r2SCAN meta-GGA predicts that Si substituting for B in calcite-type AlBO3 (R-3c) (1 in 8) has a ΔE$_{sub}$ of 3.68 eV.
PW91 predicts that Se substituting for Br in LiH2OBr (Cmcm) (1 in 8) (remark: doubtful: it includes the strain energy of another functional's geometry) has a ΔE$_{sub}$ of 2.67 eV.
PET-OMat-S (machine-learned potential) gives vanadium at the titanium position in ordered Hf$_{0.5}$Ti$_{0.5}$H$_{2}$ (R-3m) (substituted fraction x = 1/4) a ΔE$_{sub}$ of 1.05 eV.
r2SCAN meta-GGA gives mercury at the gallium position ($\mathrm{Hg_{Ga}}$) (site 2 of 3) in ordered In$_{0.25}$Ga$_{0.75}$Sb (R3m) (substituted fraction x = 1/12) a ΔE$_{sub}$ of 0.95 eV.